RPBE + transition-state theory with a kT/h prefactor predicts that a C₃≡Si• defect near the nitrided SiO$_2$/4H-SiC interface on the (0001) and (000-1) faces (0.7 Å into the 4H-SiC from interface 1, the Si face, (0001), of 4H-SiC against nitrided SiO2, total charge 0, reaction: Si-H + H′2 → Si-H′ + HH′) (remark: one path at one site in one model; the same calculation in HSE06 missed its lab check) has a log10 of the forward rate constant (s⁻¹) from the ZPE-corrected barrier at 125 °C of -15.9, a log10 of the forward rate constant (s⁻¹) from the ZPE-corrected barrier at 400 °C of -3.9, a log10 of the ZPE-corrected reverse rate constant in s⁻¹ at 125 °C of -16.0 and a log10 of the ZPE-corrected reverse rate constant in s⁻¹ at 400 °C of -3.9.
transition-state theory on r²SCAN+rVV10 gives the reaction O-H* + MoO2Cl2 → O-MoO2Cl* + HCl at a full inhibitor layer of butylphosphonic acid (bound by BuPO3H2 + OH* → PC4H10O3* + H2O; 3.3 per nm²) on amorphous HfO$_2$ surface bearing 6.7 OH groups per nm² (1.19 nm² supercell, gas pressure 10 Pa) (remark: not checked against measurements; one patch of a glass that a learned potential made; with estimated vibrations) a log10 of the net rate per site in s⁻¹ at 250 °C, for this reaction in the absence of competing ones of -2.4, a log10 of the net rate per site in s⁻¹ at 400 °C, for this reaction in the absence of competing ones of -2.0 and a log10 of the net rate per site in s⁻¹ at 550 °C, for this reaction in the absence of competing ones of -1.7.
r²SCAN-D4//PBE0-D3(BJ) predicts that the gas-phase reaction SnMe3(OAc) → SnMe3 + OAc (remark: not checked against measurements) has a bond-breaking enthalpy at 298 K of 366.5 kJ mol⁻¹.
HSE06 on r²SCAN geometries gives an O atom (bonded to 1 In and 3 Zn at 1.95 to 2.12 Å) in amorphous In-Ga-Zn oxide (In:Ga:Zn = 1:1:2) (defect-free, quenched sample 3) (remark: such values missed their lab check; a learned potential made the glass) a ¹⁷O NMR quadrupolar coupling parameter C_Q of 1.25 MHz.
HSE06 on r²SCAN geometries predicts that a Zn atom (bonded to 4 O; 3.24 Å from the defect) at interstitial H (charge -1; as H on metal; nearest metals Ga at 1.6 Å, Zn at 2.1 Å, In at 3.1 Å, Zn at 3.2 Å and In at 3.3 Å) in In-Ga-Zn oxide (amorphous, 3:1:2 metal atomic ratio) (remark: such values missed their lab check; a learned potential made the glass; usually not the lowest form at this charge; includes a lasting rearrangement of the glass) has a ⁶⁷Zn C_Q of 25.4 MHz.
r²SCAN+rVV10 predicts that the band of the Si-C stretch of CH2 bonded to C and Si (mixed with the skeletal bend at Si bonded to C, two Cl and Si; one mode per cell) at the reacting site after the step Si-H* + Si(nPr)Cl3 → Si-Si(nPr)Cl2* + HCl on Si(100)-(2×1) with the dangling bond of each dimer atom saturated by H (lateral cell size 1.2 nm²) (remark: the product may have lower forms) has a harm. freq. of 737 cm⁻¹ and a harmonic frequency of the deuterated isotopologue (D replacing H) of 662 cm⁻¹.
rev-vdW-DF2 predicts that Al(N(CH3)2)I2 adsorbed on Al-terminated Al3Ti(110) has a change in zero-point energy upon adsorption of 0.02 eV, a Bader charge on the adsorbate (net) of -1.10 e, a work function change upon adsorption at one adsorbate per 1.4 nm² of 0.10 eV and a harmonic ν$_{max}$ of the adsorbate of 3002 cm⁻¹.
CCSD(T)//ωB97X-D3(BJ) predicts that the Nb(OH)₃ + OH dissociation channel of the isolated Nb(OH)₄ molecule (remark: not checked against measurements; a ground state's spin is unsure) has a BDE at 0 K of 4.40 eV.